Crystal, Symmetry, System, Theory, Remark, Result
hydroxyl-terminated monoclinic HfO₂(-111) with 2.3 terminal and 2.3 bridged OH per nm², -, "band of the bend of OH bonded to two Hf (the 4th highest in wavenumber of 4 such; one mode per cell) at the reacting site after the step O-H* + Si(nPr)Cl3 → O-Si(nPr)Cl2* + HCl, 1.3 nm² cell", r2SCAN+rVV10, such values missed their lab check in r2SCAN+rVV10; the product may have lower forms, "harm. freq. 761 cm-1; harmonic freq. (deuterated, H → D) 558 cm-1"
α-Al₂O₃, #167, "Te at the O position, net spin 1 μB at charge +1 and 0 μB at charge 0", r²SCAN, -, "ΔQ in the one-dimensional configuration coordinate diagram (+1/0) 2.56 amu^½ Å; largest atom displacement on changing charge state, +1/0 0.20 Å"
O diffusion along the coherent interface of Ir(111) with Ru(0001), -, "matched at 1:1 surface cells, rotated by 0°, Ru strained by 0.5% and 0.5%", r²SCAN, this method missed its lab check; an idealized interface, O interstitial migration barrier along [-101] 1.44 eV; O interstitial migration barrier along [1-21] 1.44 eV
amorphous In-Zn oxide (In:Zn = 1:2), -, "Zn atom (bonded to 4 O; 3.62 Å from the defect) (the lower in coupling of 2 such) at interstitial H (charge -1; as H on metal; nearest metals Zn at 1.7 Å, Zn at 1.7 Å, Zn at 2.6 Å, Zn at 2.7 Å and Zn at 2.9 Å)", r²SCAN, such values missed their lab check; a learned potential made the glass; usually not the lowest form at this charge; includes a lasting rearrangement of the glass, nuclear quadrupole coupling constant C_Q of ⁶⁷Zn -11.2 MHz; EFG asymmetry parameter η 0.80
HF-induced splitting of MoO₂(OH)-OMoO₂OH (MoO₃ model cluster) at its Mo–O bond under aqueous conditions, -, "1 further explicit water, etchant at 1 mol/L, a path on which the metal first binds the new group", LC-ωPBE-D3(BJ)/SMD//B3LYP-D4, "this method missed its lab check; no saddle was found, so a constrained structure stands in for it; includes the metal's uptake of water; the metal may hold too few waters; forms with a further bridge, which can be much lower, were left out", free energy of the second transition state (Mo–O bond breaking) relative to the isolated reactants at 25 °C 26.5 kJ mol⁻¹
Li on Ta's site in amorphous Ta4N, -, mean over sites, RPBE on r2SCAN geometries, not checked against measurements; a learned potential made the glass, substitutional energy with respect to bulk lithium and bulk tantalum 0.75 eV
the reaction Zr(C2H5)Br3* + H* → ZrBr3* + C2H6* on Al-terminated D023-ZrAl3(110), -, -, rev-vdW-DF2, this method puts whole depositions too far uphill, ΔE_rxn (species adsorbed separately) 0.21 eV
pristine (0001) facet of β-phase Si₃N₄, -, "surface N atom (bonded to 2 Si, and to Si of the adsorbate; 0.2 Å below the adsorbate-free surface's top heavy atom) beside reacted SiH3(NiPr2) (split into C6H14NSi (on N and Si), H (on Si) and 2 × H (on N)), coverage 0.67 per nm²", r2SCAN ΔSCF on r2SCAN+rVV10 geometries, "its lab check passed, but had no case like this; the surface is metastable, as it has a lower form; other products may be lower", BE(N 1s) relative to E_vac of the surface prior to adsorption (single-line experimental calibration) 402.79 eV; N 1s binding energy shift relative to the substrate peak 0.15 eV; initial-state component of the N 1s binding energy shift with respect to the substrate line 0.15 eV; relaxation contribution to the N 1s chemical shift with respect to the substrate peak 0.00 eV